{"compound": "zinc-blende GaAs", "space_group": "F-43m", "system": "Se on As's site next to a vacancy of Ga, charge 0, spin 1, about Cs symmetry, nucleus: As with 4 Ga at 2.45 to 2.47 Å, 4.06 Å from the atom with the most spin, mean of 2 alike", "method": "HSE06", "remark": "the ground state is unsure; the isotropic part lacks core polarization; in a test radical the isotropic part was over 25% off the all-electron value", "smallest-magnitude principal value of the ⁷⁵As hyperfine tensor [MHz]": -0.30, "intermediate-magnitude principal value of the ⁷⁵As hyperfine tensor [MHz]": -0.64, "largest-magnitude principal value of the ⁷⁵As hyperfine tensor [MHz]": 24.2}
{"compound": "zinc blende SiGe", "system": "substitutional chromium on the silicon site (CrSi), an ordered alloy, charge 0, spin 1, about Td symmetry, nucleus: Si with 4 Ge at 2.40 Å, 5.53 Å from the atom with the most spin, mean of 6 alike", "method": "r2SCAN on HSE06 geometries", "remark": "may be spin-contaminated", "atomic spin population (Voronoi partitioning) [electrons]": 0.000}
{"compound": "corundum (Al2O3)", "system": "magnesium-nitrogen pair (MgAl–NO), charge +2, atom: N with 2 O at 1.49 to 1.50 Å, 2 Al at 2.09 to 2.20 Å and 1 Mg at 2.13 Å, part of the defect", "method": "PBEsol ΔSCF on r2SCAN geometries", "remark": "such values missed their lab check", "N 1s core-level shift with respect to N_O in the -1 charge state [eV]": 7.86}
{"compound": "clean Mo(110)", "system": "band of the symmetric C-H stretch of CH3 bonded to C (2 modes per cell) at the reacting site after the step SiH3(NiPr2) → SiH3* + NiPr2*, A_cell = 1.1 nm²", "method": "PBEsol", "remark": "not checked against measurements; the product may have lower forms", "out-of-plane IR intensity per cell [km/mol]": 11}
{"compound": "(Y, V):HfO2, antipolar orthorhombic Pbca, Y/(all cations) = 9.38%, V/(all cations) = 9.38%", "system": "σ = 0, single SQS configuration, Hf26Y3V3O64", "method": "PBEsol", "remark": "not checked against measurements", "energy above the polar orthorhombic phase (Pca2_1) [meV per formula unit]": 9.6}
{"compound": "adsorbate-free GaSb(110)", "system": "reaction PH3(g) → PH2* + H* (dissociative adsorption; PH2 goes to the Ga atom and H to the Sb atom) at two bonded surface atoms (bare Ga and bare Sb), lateral cell area of 1.58 nm²", "method": "r2SCAN+rVV10", "transition-state interatomic distance of the P–Ga bond made in the reaction [Å]": 2.47, "transition-state interatomic distance of the H–Sb bond made in the reaction [Å]": 2.07, "transition-state interatomic distance of the P–H bond broken in the reaction [Å]": 1.99, "lower limit of the transition-state imaginary frequency [cm-1]": 682}
{"compound": "clean W(110)", "system": "C atom (in C6H6N; bonded to H and 2 C, and to 2 W of the surface) of the adsorbed product of the step aniline → NHPh* + H* (aniline dissociates at a bond to H), adsorbate coverage of 0.88 per nm²", "method": "r2SCAN ΔSCF on r2SCAN+rVV10 geometries", "remark": "not checked against measurements; the product may have lower forms", "core-level C 1s binding-energy shift (relative to C bonded to H and 2 C in gaseous aniline, C-C 1.39 to 1.40 Å, after adding the adsorbate-free surface's work function) [eV]": -0.49, "initial-state part of the C 1s shift (relative to C bonded to H and 2 C in gaseous aniline, C-C 1.39 to 1.40 Å, after adding the adsorbate-free surface's work function) [eV]": 2.36, "final-state (screening) part of the C 1s shift (relative to C bonded to H and 2 C in gaseous aniline, C-C 1.39 to 1.40 Å, after adding the adsorbate-free surface's work function) [eV]": -2.85}
{"compound": "Rh(CH2CHCH2)(CO)* → Rh(CO)* + CH2CHCH2* on Rh(100)", "method": "rev-vdW-DF2", "Rh–C distance in the transition state, breaking bond [Å]": 3.08, "magnitude of the imaginary vibrational wavenumber at the saddle point, slab kept rigid [cm-1]": 108, "Q_ads^TS (Bader, net) [e]": -0.40, "zero-point energy correction to the forward activation energy [eV]": -0.03}
{"compound": "amorphous SiO2 surface model (OH coverage = 4.1 nm⁻²)", "system": "band of the O-H stretch of OH bonded to Si (one mode per cell) at the reacting site after the step O-H* + O-Ru(EtCp)* → (O)2Ru* + EtCpH (earlier: Ru(EtCp)(dmpd) binds at O-H and loses dmpd as Hdmpd; dmpd = 2,4-dimethylpentadienyl), A_cell = 1.5 nm²", "method": "PBEsol", "remark": "one small patch, and a learned potential made the glass; the product may have lower forms", "average length of the stretching bonds [Å]": 0.972}
{"compound": "Mo(CH3NCH2)(N(CH3)2)3 adsorbed on Mo/Si-terminated tetragonal MoSi2(110)", "method": "rev-vdW-DF2", "smallest bond length between Mo of the adsorbate and Si of the surface [Å]": 2.51, "shortest adsorbate-surface Mo-Mo bond length [Å]": 3.07, "smallest bond length between C of the adsorbate and Mo of the surface [Å]": 2.27, "smallest bond length between H of the adsorbate and Mo of the surface [Å]": 2.07, "smallest bond length between N of the adsorbate and Mo of the surface [Å]": 2.22, "maximum Mo-N bond length within the adsorbate [Å]": 2.29}
{"compound": "PH3(a) → PH2(a) + H(a) on RuAl(110)-Al/Ru", "method": "optB88-vdW//rev-vdW-DF2", "remark": "not checked against measurements", "ΔE of reaction with adsorbates at infinite separation [eV]": -0.90}
{"compound": "amorphous 2:3:1 indium-gallium-zinc oxide", "system": "Ga atom (bonded to 5 O; 3.91 Å from the defect) (the lower in shift of 2 such) at an O vacancy holding two H (charge +2; as one H on metal and a hydroxyl; the missing O was bonded to 1 In and 2 Ga; nearest metals Ga at 1.9 Å, In at 2.1 Å, Ga at 2.5 Å, In at 3.1 Å and Ga at 3.5 Å)", "method": "r2SCAN", "remark": "not checked against measurements; a learned potential made the glass; without the cell's charged background, about 0.2 eV higher per unit of positive charge; with the core hole its sign may differ", "initial-state chemical shift of the Ga 1s binding energy from its mean in the defect-free film [eV]": -0.26, "initial-state Ga 1s core-level binding energy shift relative to the same atom in the defect-free structure [eV]": 0.02}
{"compound": "parallel bilayer of MgBr2 on GaSe with its upper layer shifted 7/12 of the cell's long diagonal from AbbA AbC stacking", "system": "bottom-up site labels, anion sites upper case, layers lattice-matched by strain, AbbA BcA located at 1/3", "method": "r2SCAN+rVV10", "remark": "not checked against measurements", "E − E(AbbA BcA) [meV per unit cell]": 7.64, "vertical distance between the nearest atomic planes of adjacent layers [Å]": 3.392, "potential step (top vacuum minus bottom vacuum) [mV]": 98.5}
{"compound": "O-deficient antipolar orthorhombic (Pbca) ZrO2 with 1.56% of the O sites vacant, uncompensated", "system": "clamping: polar-phase (111) plane at +2% biaxial strain, orientation: lowest in energy for this phase, cell: Zr32O63", "method": "HSE06 on r2SCAN+rVV10 geometries", "remark": "not checked against measurements", "theoretical band gap (counting any defect levels) [eV]": 2.13}
{"compound": "IrCl(CO)3 on Cl/Ir(111) at an Cl precoverage of 6.8 atoms/nm²", "system": "lateral cell area: 1.03 nm²", "method": "r2SCAN+rVV10//rev-vdW-DF2", "remark": "the same calculation in rev-vdW-DF2 missed its lab check on clean surfaces; it may split as it lands", "change in E_ads with respect to the pristine surface (positive = less strongly bound) [eV]": 1.91}
{"compound": "tetragonal polymorph of HfO2 (P42/nmc) with 6.25% of its cation sites taken by Si and 6.25% by Ce", "system": "σ = 0, single SQS configuration, Hf28Si2Ce2O64", "method": "r2SCAN+rVV10", "remark": "the tetragonal cell is distorted, and is tetragonal only on average", "mean net Bader charge of Si [e]": 3.31}